Cohesive energy, by material and method

cubic VN: calculated: DFT-PBE 6.3 eV/atom; the RPA on formation and cohesion (on PBE's orbitals) 5.98 eV/atom; DFT-r2SCAN 5.95 eV/atom | expt.: 6.24 eV per atom (NaCl type); 293 kcal/mol, or 6.35 eV per atom; 6.25 eV per atom (rock-salt)
hexagonal close-packed Ru: calculated: DFT-PBE 6.76 eV/atom; r2SCAN+rVV10 6.69 eV/atom; DFT-r2SCAN 6.3 eV/atom | expt.: 650 kJ/mol, or 6.74 eV per atom (sublimation enthalpy); 640 kJ/mol, or 6.63 eV per atom (standard atomization enthalpy); 642.7 kJ/mol, or 6.661 eV per atom (hcp, sublimation enthalpy at 298 K)
monoclinic CuF2 (P21/c): calculated: RPA, on the r2SCAN structure 3.32 eV/atom; DFT-r2SCAN 3.72 eV/atom; the RPA on formation and cohesion (on r2SCAN's orbitals) 3.32 eV/atom | expt.: 3.55 eV per atom (heats of formation)
CeN (Fm-3m): calculated: r2SCAN+rVV10 6.32 eV/atom; DFT-PBE 6.29 eV/atom; DFT-r2SCAN 6.08 eV/atom | expt.: 293 kcal/mol, or 6.35 eV per atom (six-coordinate structure)
SnI2 (C2/m): calculated: r2SCAN+rVV10 2.64 eV/atom | expt.: 168 kcal/mol, or 2.43 eV per atom (298 K); 2.27 eV per atom (heats of formation)
rock-salt LiBr: calculated: diffusion Monte Carlo on cohesion (with LDA's fixed nodes) 3.33 eV/atom; DFT-r2SCAN 3.19 eV/atom; DFT-PBE 3.04 eV/atom | expt.: 149 kcal/mol, or 3.231 eV per atom; 3.25 eV per atom (from formation heats)
UB4 (P4/mbm): calculated: r2SCAN+rVV10 6.8 eV/atom; DFT-r2SCAN 6.61 eV/atom; DFT-PBE 6.76 eV/atom | expt.: 6.36 eV per atom (tetragonal, atomization energy from thermochemical data at 298 K)
rock-salt RbI: calculated: DFT-r2SCAN 2.73 eV/atom; AFQMC, on the r2SCAN+rVV10 structure 2.86 eV/atom; r2SCAN+rVV10 2.85 eV/atom | expt.: 515 kJ/mol, or 2.67 eV per atom (heats of formation); 125 kcal/mol, or 2.71 eV per atom (six-coordinate structure); 2.7 eV per atom; 123.6 kcal/mol, or 2.68 eV per atom
rock-salt EuSe (Fm-3m): calculated: DFT-r2SCAN 4.69 eV/atom; DFT-PBE 4.33 eV/atom; r2SCAN+rVV10 4.9 eV/atom | expt.: 861.8 kJ/mol, or 4.466 eV per atom (atomisation enthalpy at 298.15 K, weighted average of three measurements, Knudsen effusion mass spectrometry)
LaMnO3 (Pnma): calculated: DFT-r2SCAN 6.15 eV/atom; DFT-PBE 6.12 eV/atom; r2SCAN+rVV10 6.33 eV/atom | expt.: 6.084 eV per atom (perovskite)
alpha-cristobalite SiO2 (P41212): calculated: DFT-PBE 6.38 eV/atom; diffusion Monte Carlo on cohesion (with LDA's fixed nodes) 6.5 eV/atom; DFT-r2SCAN 6.46 eV/atom | expt.: 6.377 eV per atom (α-cristobalite, 0 K); 1855.3 kJ/mol, or 6.4095 eV per atom (α-cristobalite, 298 K, enthalpy of atomisation from thermochemical data)
rock-salt ScP (Fm-3m): calculated: the RPA on formation and cohesion (on r2SCAN's orbitals) 5.26 eV/atom; DFT-PBE 5.32 eV/atom; DFT-r2SCAN 5.4 eV/atom | expt.: 1062 kJ/mol, or 5.503 eV per atom (heats of formation)